Computed values

With r²SCAN + spin-orbit coupling, we obtain for La4N2Te2S in C2/m (remark: The undoped crystal's own electrons and holes change the coefficient by 10 μV/K or more up to 10¹⁹ per cm³ at 900 K, and the second set's often at heavier doping and lower temperature too. Those values hang on the gap, and on giving electrons and holes the same relaxation time. r2SCAN usually makes a gap too narrow. HSE06 gives these bands a gap of 1.10 eV) an intrinsic Seebeck coefficient along the direction of highest electrical conductivity at 600 K of -633 uV/K, an intrinsic Seebeck coefficient along the direction of highest electrical conductivity at 900 K of -412 uV/K, an intrinsic S at T = 600 K along the principal axis with the second-largest σ of 768 uV/K, an intrinsic S at T = 900 K along the principal axis with the second-largest σ of 559 uV/K, an intrinsic Seebeck coefficient along the least conductive principal axis at 600 K of 40 uV/K and an intrinsic Seebeck coefficient along the least conductive principal axis at 900 K of 40 uV/K.

Calculations on aluminum fluoride in Im-3 with DFT (r2SCAN) yield a wavenumber of the most intense infrared band of 655 cm⁻¹, an infrared intensity IIR of the strongest IR-active phonon of 828 km/mol, a total infrared intensity of 1478 km/mol and a frequency of the highest polar LO mode of 807 cm⁻¹.

With DFT (r2SCAN), we obtain for PrIr2Ge2 in P4/nmm a maximum phonon wavenumber of 271 cm⁻¹, an average phonon frequency ⟨ω⟩ of 145 cm⁻¹, a Debye temperature θD from the average phonon frequency of 279 K, a largest phonon DOS gap of 18 cm⁻¹, a ZPVE of 27.0 meV atom⁻¹ and a specific heat at constant volume at 298 K of 0.177 J/(g K).

Calculations on Zn4Be3Si3O12S in P-43n with DFT (r2SCAN) (remark: signs depend on the cell's orientation) yield a piezoelectric matrix element e14 (stress-charge form) of 0.07 C/m2.

With DFT (r2SCAN), we obtain for In2Sn2O7 in Fd-3m a mean LO phonon frequency ωLO of 49 meV.

Calculations on valence-band holes in Ba3GeO5 in P-43m with r²SCAN + spin-orbit coupling yield a thermopower S with 1e+18 carriers/cm³ at 300 K of 771 uV/K, a thermopower S with 1e+19 carriers/cm³ at 300 K of 572 uV/K, a thermopower S with 1e+20 carriers/cm³ at 300 K of 375 uV/K and a thermopower S with 1e+21 carriers/cm³ at 300 K of 181 uV/K.

With HSE06 + spin-orbit coupling, we obtain for valence-band holes in Ag2GeTe2Se in Cmc2_1 a maximum S²σ/τ at 300 K of 10 ×10¹⁰ W/(m K² s), a maximum S²σ/τ at 600 K of 21 ×10¹⁰ W/(m K² s) and a maximum S²σ/τ at 900 K of 29 ×10¹⁰ W/(m K² s).

With DFT (r2SCAN), we obtain for NiCr3S6 in R-3 (at 300 K) (remark: metallic, and in good metals electrons carry most of the heat; the lattice part leaves out scattering by electrons, so may be too high) an a-axis phonon thermal conductivity κph of 6.2 W/m-K, a b-direction phonon thermal conductivity kph of 6.2 W/m-K and a κL along c of 3.0 W/m-K.